First-principles data

ZrO2 (zirconium oxide) (P4_2/nmc), (100) surface plane, slab thickness = 5.4 Å by DFT (PBE) → electron affinity 2.3 eV [experiment: ZrO2 (phase not stated): electron affinity 2.07 eV]
Sr2N (R-3m), (11-20) surface, 7.6 Å film by MACE-MPA-0 (machine-learned potential) → surface energy 0.5 J/m²
AgAl (R-3m), (11-20) surface plane, slab thickness = 10.2 Å by DFT (PBEsol) → mean distance to the nearest neighbour 2.721 Å, distance between the film's outermost nuclei 8.613 Å, shortest distance between two atoms 2.683 Å
ordered W0.5Mo0.5Se2, 2D sheet by HSE03 → ionization potential 5.5 eV
hexagonal GST147 (P-3m1), Ti at the Sb position (TiSb) (site 1 of 2), with 8.33% titanium by HSEsol → net spin moment of the cell 1 μB, largest spin moment on one atom 0.947 μB
LaAgO2 (R-3m), (11-20) surface plane, slab thickness = 3.8 Å by DFT (PBEsol) → mean distance to the nearest neighbour 2.047 Å, distance between the film's outermost nuclei 1.665 Å, shortest distance between two atoms 1.990 Å
SnGe4SeTe4 (Cm), neutral Ge vacancy (site 4 of 4), 30-atom cell by rVV10 → mean outward shift of the defect site's first shell of neighbours 0.029 Å, largest shift of a host atom 0.170 Å
α-quartz silicon dioxide, (0001) surface plane, slab thickness = 5.5 Å by DFT (r2SCAN) → surface energy 2.6 J/m² [experiment: SiO2 (quartz, P3121): mean surface energy 0.78 J/m² (powder)]
RuIr3O8 (Cmmm), neutral Ru on the Ir site (RuIr) (site 1 of 2), relative to the pure elements, supercell of 24 atoms by MACE-MPA-0 (machine-learned potential) → defect formation energy -0.7 eV
Fe7Co (I4/mmm), ε_biaxial = -2.4%, strain plane (001) by DFT (PBEsol) (remark: doubtful) → density of states within about 0.4 eV of the Fermi level 0.804 states/eV per atom
MgCd2ZnTe2S2 (P1) by PET-OMat-S (machine-learned potential) → transverse speed of sound in a polycrystal 1.964 km/s, elastic Debye temperature 214.7 K
WMoS3Se (Cm), 2D sheet, 1L by HSE06@PBE → calculated band gap 2.3 eV
MnSbSe2I (C2/m), Sn at the Sb position (SnSb), with 16.7% tin by hybrid DFT (HSE06) (remark: doubtful: the k-mesh, or the interpolation on it, may be too coarse) → calculated widest gap near the Fermi level 1.507 eV, largest spin moment on one atom 4.536 μB
VFeCoAl (F-43m) by PBE+rVV10L → density of states within about 0.2 eV of the Fermi level 0.758 states/eV per atom, mean Fermi velocity 1.756 10⁵ m/s, spin polarisation near the Fermi level 82.91 %, largest spin moment on one atom 0.573 μB
MnCoAl2 (P4/mmm), (110) surface plane, slab thickness = 7.9 Å by DFT (PBE) → net moment 0.7 μB per atom
TiSnSe4 (Imma), (110) surface plane, slab thickness = 10.6 Å by PET-OMat-S (machine-learned potential) → surface energy 0.2 J/m²